DFT results

We ran DFT (r2SCAN) on La2IrZn3 in Cm, monoclinic and found that its hyperbolic window width is 0.00 eV and its interband ε2 averaged over 800–2500 nm is 47.
We ran DFT (r2SCAN) on LaCuSi3 in I4mm and found that its hyperbolic window width is 0.00 eV and its interband ε2 averaged over 800–2500 nm is 38.
We ran DFT (r2SCAN) on BaCu2Al2 in I4/mmm and found that its hyperbolic window width is 0.00 eV and its interband ε2 averaged over 800–2500 nm is 25.
When CaPdAg3 in P2_1/m, monoclinic is calculated with DFT (r2SCAN), the hyperbolic window width is 0.00 eV and the interband ε2 averaged over 800–2500 nm is 28.
When Sr2GaAl2 in C2/m is calculated with DFT (r2SCAN), the hyperbolic window width is 0.00 eV and the interband ε2 averaged over 800–2500 nm is 23.
We ran DFT (r2SCAN) on KZnIn6 in P4/mmm and found that its hyperbolic window width is 0.00 eV and its interband ε2 averaged over 800–2500 nm is 56.
When Ba2FeReO6 in I4/mmm, tetragonal is calculated with r2SCAN+U, the hyperbolic window width is 0.27 eV and the interband ε2 averaged over 800–2500 nm is 2.5.
We ran DFT (r2SCAN) on CaZn9In2 in R-3m, rhombohedral and found that its hyperbolic window width is 0.00 eV and its interband ε2 averaged over 800–2500 nm is 80.
When Ca8MgPt2 in C2/m, monoclinic is calculated with DFT (r2SCAN), the hyperbolic window width is 0.00 eV and the interband ε2 averaged over 800–2500 nm is 35.
We ran r2SCAN+rVV10 on Sr2RhSi in R3m, rhombohedral and found that its hyperbolic window width is 0.27 eV and its interband ε2 averaged over 800–2500 nm is 15.
When Y5Ni2Si in I4/mcm, tetragonal is calculated with DFT (r2SCAN), the hyperbolic window width is 0.00 eV and the interband ε2 averaged over 800–2500 nm is 38.
When LaPd6Sn4 in P-6m2, hexagonal is calculated with DFT (r2SCAN), the hyperbolic window width is 0.00 eV and the interband ε2 averaged over 800–2500 nm is 40.
We ran DFT (r2SCAN) on Y2Cu3AgGe4 in P-4m2, tetragonal and found that its hyperbolic window width is 0.00 eV and its interband ε2 averaged over 800–2500 nm is 32.
When ScZr2Co2 in P4/mbm is calculated with DFT (r2SCAN), the hyperbolic window width is 0.00 eV and the interband ε2 averaged over 800–2500 nm is 44.
We ran DFT (r2SCAN) on La8IrAl2 in C2/m, monoclinic and found that its hyperbolic window width is 0.00 eV and its interband ε2 averaged over 800–2500 nm is 47.
When PtCu2AuZn4 in Pmm2, orthorhombic is calculated with DFT (r2SCAN), the hyperbolic window width is 0.00 eV and the interband ε2 averaged over 800–2500 nm is 38.
When Ca2Ir2In3 in C2/m, monoclinic is calculated with DFT (r2SCAN), the hyperbolic window width is 0.00 eV and the interband ε2 averaged over 800–2500 nm is 30.
When Y5MgPd6 in Immm, orthorhombic is calculated with DFT (r2SCAN), the hyperbolic window width is 0.00 eV and the interband ε2 averaged over 800–2500 nm is 27.
We ran DFT (r2SCAN) on PtCuSi in Pnma, orthorhombic and found that its hyperbolic window width is 0.00 eV and its interband ε2 averaged over 800–2500 nm is 32.
When Y2AuZn5 in Cmcm, orthorhombic is calculated with DFT (r2SCAN), the hyperbolic window width is 0.00 eV and the interband ε2 averaged over 800–2500 nm is 56.
When Zn6InGa6 in Immm is calculated with DFT (r2SCAN), the hyperbolic window width is 0.00 eV and the interband ε2 averaged over 800–2500 nm is 119.
When CaPtGa4 in Cmcm, orthorhombic is calculated with DFT (r2SCAN), the hyperbolic window width is 0.00 eV and the interband ε2 averaged over 800–2500 nm is 47.
When HfAgB in P-3m1, trigonal is calculated with DFT (r2SCAN), the hyperbolic window width is 0.00 eV and the interband ε2 averaged over 800–2500 nm is 57.
When SrPdGa2Ge in Cmcm, orthorhombic is calculated with DFT (r2SCAN), the hyperbolic window width is 0.00 eV and the interband ε2 averaged over 800–2500 nm is 31.